{"formula": "Ni₂ZrSi₂", "sg": "I4/mmm, #139", "xc": "HSE06", "remark": "without LO-TO splitting", "highest zone-center phonon [cm⁻¹]": 486}